Calculated properties

Q: What does r2SCAN+rVV10 give for the removal of one surface atom as SiF3(g) on Si(111)(2×2) + 10.4 F/nm², adsorbed on the bare adatom–rest-atom surface (in-plane supercell area: 1.53 nm2) (remark: not checked against measurements; a rebuilt layer, which a real surface needn't reach; an upper bound)?
A: The ΔE_rem (minimum over sites found, any ligands supplied by the surface) is 3.19 eV.

Q: What does optB88-vdW//rev-vdW-DF2 give for the dissociation of adsorbed HCOOH to adsorbed HCO and OH on the Ru(0001) surface with CO preadsorbed at a coverage of 5.9 nm⁻² (periodic surface cell of 1.02 square nanometres) (remark: the same calculation in rev-vdW-DF2 missed its lab check on clean surfaces' barriers; an adsorbed state may be short-lived)?
A: The activation energy of the reverse reaction from the separately adsorbed products is 0.78 eV.

Q: What does binary-encounter-Bethe (BEB) theory on G0W0 levels//ωB97X-D3(BJ) give for gaseous SiMe2(NHSiMe3) (name: dimethyl(trimethylsilylamido)silicon) (remark: not checked against measurements)?
A: The energy of the electron-impact ionisation cross-section maximum is 68 eV.

Q: What does HSE06-D3(BJ)//r2SCAN+rVV10 give for the reaction O-Cu(dmap)* + H2 → O-CuH* + Hdmap (co-reactant's ligand exchange; following O-H* + Cu(dmap)2 → O-Cu(dmap)* + Hdmap; the grafted Cu is bonded to one O and one OH of the surface; dmap = 1-dimethylamino-2-propoxo) on hydroxylated α-cristobalite SiO₂(101) with 4.9 single silanols per nm² (1.63 nm² simulation cell) (remark: r2SCAN+rVV10 missed its lab check on barriers; the reference surface relaxed to a lower form)?
A: The energy barrier measured from the adsorbed state is 1.17 eV, the transition-state energy relative to the separated reactants is 1.10 eV, the reverse barrier from the adsorbed products is 0.80 eV and the energetic span of the reaction path, desorption included (largest rise from any state to a later one) is 1.91 eV.

Task: estimate the RPBE//r2SCAN+rVV10 result for the reaction O-H* + O-SiH2(NEt2)* → (O)2SiH2* + HNEt2 (later ligand exchange; following O-H* + SiH2(NEt2)2 → O-SiH2(NEt2)* + HNEt2; the grafted Si is bonded to one O of the surface) on hydroxylated m-HfO₂(001) with 7.6 bridging OH per nm² (computational cell spanning 1.06 nm^2) (remark: not checked against measurements).
Answer: ΔE_rxn (to separated products) -0.84 eV, E_adsorbed products − E_reactants, before desorption -0.79 eV and volatile by-product desorption energy -0.05 eV

Q: What does LAK on r2SCAN geometries give for a Ga atom (bonded to 4 O at 1.82 to 1.91 Å) (the higher in coupling of 2 such) in amorphous oxide of Ga and Zn in the atomic ratio 5:1 (quenched structure 3, no defects) (remark: such values missed their lab check; a learned potential made the glass)?
A: The ⁷¹Ga quadrupolar coupling constant C_Q is 18.7 MHz.

Task: estimate the r2SCAN result for the beryllium-magnesium pair (Be_Si–Mg_Si) in 4H-carborundum (both defects at cubic (k) sites of the Si sublattice, net magnetic moment 0 μB at q = -2 and 1 μB at q = -3, not the lowest-energy form but a metastable one at q = -3) (remark: the spin is unsure; the pair isn't bound at some charges; such barriers missed their lab check, and real ones can be far lower).
Answer: classical activation energy for electron capture at charge -2, from the CC diagram 0.62 eV and electron capture barrier from Marcus theory (initial charge state -2) 1.10 eV

Task: estimate the LAK on r2SCAN geometries result for an O atom (bonded to 2 Ga and 1 Zn at 1.82 to 2.00 Å) in amorphous oxide of Ga and Zn in the atomic ratio 1:2 (quenched structure 3, no defects) (remark: such values missed their lab check; a learned potential made the glass).
Answer: nuclear quadrupole coupling constant C_Q of ¹⁷O 5.36 MHz

Task: estimate the PBE0-D3(BJ)/SMD//B3LYP-D4 result for aqueous Ti-O scission with HF as the etching species (Ti(OH)F₂-OTi(OH)₃ cluster for TiO₂) (with 3 more explicit water molecules and 1 mol dm⁻³ etchant, entering group attaches to the metal first, not the most favourable route found) (remark: this method missed its lab check; the metal has fewer neighbors than in many solids, so may react far more easily than its film; the metal may hold too few waters; ωB97M-V's barriers on metals are below measured ones; forms with a further bridge, which can be much lower, were left out).
Answer: effective activation Gibbs energy at 25 °C (maximum rise above the lowest preceding minimum, reactants included) 45.0 kJ/mol

Task: estimate the HISS result for a C dangling bond (backed by three Si) with added O near the interface of SiO2 on the polar faces of 4H-SiC (0.9 Å into the 4H-SiC from interface 2, the C face, (000-1), of 4H-SiC against SiO2) (remark: one site in one model; the site was built around H, so may be tight; a lower structure may be missing; not checked against measurements).
Answer: reaction energy ΔE for passivation with O₂ molecules as the atom reservoir (ΔE < 0 if exothermic, EF at midgap in 4H-SiC) -1.02 eV and passivation reaction energy (negative if exothermic) from H2O, releasing H2 (Fermi level at mid-gap of 4H-SiC) 1.74 eV

Task: estimate the RPBE//r2SCAN+rVV10 result for the ligand transfer F* + BBr3 → Br* + BFBr2, which hands Br to a top Zn atom (originally bonded to 5 F) on ZnF₂(110) (in-plane supercell area: 1.65 nm2) (remark: r2SCAN+rVV10 missed its lab check on barriers; a higher saddle may lie on the way; a lower path may exist; a more strongly bound state lies off this path; the product has a lower form).
Answer: effective barrier including desorption, defined as the largest rise from any state to a later state 0.29 eV

Task: estimate the r2SCAN+rVV10//rev-vdW-DF2 result for MoOCl4 adsorbed on Si-terminated Mo3Si(110) precovered with 17.7 Mo per nm² (1.35 nm² cell) (remark: the same calculation in rev-vdW-DF2 missed its lab check on clean surfaces; an adsorbed state may be short-lived; it may split as it lands).
Answer: ΔE_ads (negative for stable adsorption) -8.69 eV and change in adsorbate binding energy from the clean surface (positive = weakened, negative = strengthened) -5.02 eV